- 3-atom Au cluster on CH3-covered Si(111) with full coverage of one CH3 on each top-layer Si atom, lowest-energy isomer identified, without surface reaction: GGA-PBEsol (remark: the same calculation in r2SCAN+rVV10 missed its lab check; may include a change of the surface itself) energy released per atom when isolated adatoms aggregate into the cluster (positive if exothermic) 1.20 eV, binding energy of one atom to the rest of the adsorbed cluster, relative to an isolated adatom (positive if bound) 1.16 eV